Calculated properties

r2SCAN run on BaSi₆N₈ (Imm2, No. 44), for T = 300 K finished: phonon frequency at which cumulative κ_lat reaches 50% of the total = 141 1/cm, phonon frequency at which cumulative κ_lat reaches 90% of the total = 397 1/cm
r2SCAN+U run on FeTi2O5 (C2/c), at 300 K finished: phonon frequency at which cumulative κ_lat reaches 50% of the total = 82 1/cm, phonon frequency at which cumulative κ_lat reaches 90% of the total = 253 1/cm
r2SCAN+rVV10 run on MgHgZn₂Se₄ (I4̄2m, No. 121), for T = 300 K finished: phonon frequency at which cumulative κ_lat reaches 50% of the total = 29 1/cm, phonon frequency at which cumulative κ_lat reaches 90% of the total = 101 1/cm
r2SCAN+rVV10 run on Cr2Se3S (P3m1), at 300 K finished: phonon frequency at which cumulative κ_lat reaches 50% of the total = 70 1/cm, phonon frequency at which cumulative κ_lat reaches 90% of the total = 118 1/cm
r2SCAN+rVV10 run on W₃MoTe₂Se₆ (P6̄m2, No. 187), for T = 600 K finished: phonon frequency at which cumulative κ_lat reaches 50% of the total = 65 1/cm, phonon frequency at which cumulative κ_lat reaches 90% of the total = 104 1/cm
r2SCAN run on Ba₂SrIn₂O₆ (I4/mmm, No. 139), for T = 300 K finished: phonon frequency at which cumulative κ_lat reaches 50% of the total = 60 1/cm, phonon frequency at which cumulative κ_lat reaches 90% of the total = 437 1/cm
r2SCAN run on LaPdSbO₆ (P312, No. 149), for T = 300 K finished: phonon frequency at which cumulative κ_lat reaches 50% of the total = 71 1/cm, phonon frequency at which cumulative κ_lat reaches 90% of the total = 191 1/cm
r2SCAN+rVV10 run on nickel gallium sulfide (P3̄m1, No. 164), for T = 300 K finished: phonon frequency at which cumulative κ_lat reaches 50% of the total = 65 1/cm, phonon frequency at which cumulative κ_lat reaches 90% of the total = 123 1/cm
r2SCAN+U run on BaMn₂O(PO₄)₂ (C2, No. 5), for T = 300 K finished: phonon frequency at which cumulative κ_lat reaches 50% of the total = 56 1/cm, phonon frequency at which cumulative κ_lat reaches 90% of the total = 155 1/cm
r2SCAN run on Ca₃Ce₂ZrN₆ (C2/m, No. 12), for T = 300 K finished: phonon frequency at which cumulative κ_lat reaches 50% of the total = 70 1/cm, phonon frequency at which cumulative κ_lat reaches 90% of the total = 197 1/cm
r2SCAN+U run on Ba2CrNbO6 (P63/mmc), at 300 K finished: phonon frequency at which cumulative κ_lat reaches 50% of the total = 60 1/cm, phonon frequency at which cumulative κ_lat reaches 90% of the total = 217 1/cm
r2SCAN run on La₃YSc₄O₁₂ (Pm, No. 6), for T = 600 K finished: phonon frequency at which cumulative κ_lat reaches 50% of the total = 55 1/cm, phonon frequency at which cumulative κ_lat reaches 90% of the total = 262 1/cm